Simulation summary

Within PBEsol, Sn2Pd2Te7Se in P1 (remark: doubtful: the cell and its end members may not have kept one structure) is found to have a formation energy referenced to the P21/c phases of PdSnSe4 and PdSnTe4 of 7.972 meV/atom.